First-principles data

delafossite CuYO2 in R-3m, Ca substituting for Y, 1 in 7 by DFT-PBEsol (remark: doubtful: the moment doesn't fit the electron count, so bands are partly filled on this k-mesh) -> net spin magnetic moment per cell 0.549 Bohr magnetons, largest on-site spin moment 0.057 Bohr magnetons
zinc-blende AlAs in F-43m, Sn substituting for Al, 1 in 16 by r2SCAN+D3(BJ) (remark: doubtful: the moment doesn't fit the electron count, so bands are partly filled on this k-mesh) -> net spin magnetic moment per cell 0.704 Bohr magnetons, largest on-site spin moment 0.103 Bohr magnetons
SeO2 in Pmc21, Au substituting for Se (site 2 of 2), 1 in 8 by DFT (LDA) -> net spin magnetic moment per cell 1 Bohr magnetons, largest on-site spin moment 0.288 Bohr magnetons
In7NP3As3 in Imm2, neutral vacancy on the In sublattice (site 6 of 7), 28-atom cell by DFT-PBEsol (remark: doubtful: the moment doesn't fit the electron count, so bands are partly filled on this k-mesh) -> net spin magnetic moment per cell 1.646 Bohr magnetons, largest on-site spin moment 0.593 Bohr magnetons